Crystal & Space group & Case & Method & Density of states N(E) averaged over approximately E$_F$ ± 0.2 eV [states/eV per atom] & Spin polarisation near the Fermi level [%] \\
\hline
CoFe$_3$Mn (010) & No. 44 & slab thickness = 3.5 Å & DFT-r2SCAN & 0.636 & -59.76 \\